DFT results

Q: What does r²SCAN+rVV10 give for the band of the O-H stretch of OH bonded to Si (one mode per cell) at the reacting site after the step O-H* + MoCl5 → O-MoCl4* + HCl on hydroxylated α-cristobalite SiO$_{2}$(101) (single silanols, 4.9 OH/nm²) (lateral cell size 1.6 nm²) (remark: the product may have lower forms)?
A: The average bond length for the stretching mode is 0.962 Å and the Cartesian interatomic force constant along the bond is 49.8 eV/Å².

Task: estimate the rev-vdW-DF2 result for the band of the O-H stretch of weakly hydrogen-bonded OH bonded to Ga (one mode per cell) at the reacting site before the step O-H* + O-ZnEt* → (O)2Zn* + C2H6 (earlier: ZnEt2 binds at O-H and loses Et as C2H6) on amorphous InGaZnO$_{4}$ surface carrying 6.9 × 10¹⁴ OH/cm² (lateral cell size 1.2 nm²) (remark: one small patch, and a learned potential made the glass).
Answer: average bond length for the stretching mode 0.974 Å

Q: What does rev-vdW-DF2 give for the band of the Al-O stretch of OH bonded to two Al (2 modes per cell) at the reacting site after the step O-H* + Si(nPr)Cl3 → O-Si(nPr)Cl2* + HCl on hydroxylated α-Al$_{2}$O$_{3}$(0001) with a bridging OH density of 15.3 nm⁻² (lateral cell size 1.4 nm²) (remark: the product may have lower forms)?
A: The average bond length for the stretching mode is 1.814 Å.

Task: estimate the r²SCAN+rVV10 result for the band of the symmetric Ga-C stretch of CH2 bonded to C and Ga (2 modes per cell) at the reacting site after the step O-H* + GaEt3 → O-GaEt2* + C2H6 on hydroxylated monoclinic HfO$_{2}$($\bar{1}$11) slab carrying 2.3 bridging and 2.3 terminal OH groups per square nanometer (lateral cell size 1.3 nm²) (remark: the product may have lower forms).
Answer: average bond length for the stretching mode 1.985 Å and Cartesian interatomic force constant along the bond 10.8 eV/Å²

Task: estimate the r²SCAN+rVV10 result for the band of the C-C stretch of C bonded to three C and Ru (mixed with the antisymmetric deformation of CH3 bonded to C; one mode per cell) at the reacting site after the step Ru(dmbd)(CO)3 → Ru(dmbd)(CO)2* + CO (dmbd = 2,3-dimethylbutadiene) on β-Si$_{3}$N$_{4}$(0001) with surface densities of 6.0 nm⁻² for NH$_{2}$ and 6.0 nm⁻² for NH (lateral cell size 1.5 nm²) (remark: the product may have lower forms).
Answer: average bond length for the stretching mode 1.417 Å, Cartesian interatomic force constant along the bond 29.2 eV/Å² and weight of the assigned motion in the band 33 %

Q: What does PBEsol give for the band of the Si-N stretch of NH2 bonded to Si (4 modes per cell) at the reacting site before the step N-H* + HfCl4 → N-HfCl3* + HCl on dimerized Si(100)-(2×1) slab with one Si–NH$_{2}$ and one Si–H bond per dimer (all Si–NH$_{2}$ on the same side of the row) (lateral cell size 1.2 nm²)?
A: The average bond length for the stretching mode is 1.751 Å.

Q: What does r²SCAN+rVV10 give for the band of the Ir-H stretch of IrH bonded to 9 Ir (one mode per cell) at the reacting site after the step H2O → OH* + H* (H2O dissociates at a bond to H) on Ir(111) with no preadsorbed species (lateral cell size 1.0 nm²) (remark: the product may have lower forms)?
A: The average bond length for the stretching mode is 1.600 Å and the Cartesian interatomic force constant along the bond is 15.7 eV/Å².

Task: estimate the PBEsol result for the band of the Si-C stretch of CH3 bonded to Si (one mode per cell) at the reacting site before the step SiMe3* → SiMe2* + Me* (earlier: SiMe3(NMe2) dissociates at its bond to NMe2) on Ru(0001) with no preadsorbed species (lateral cell size 1.0 nm²).
Answer: average bond length for the stretching mode 1.896 Å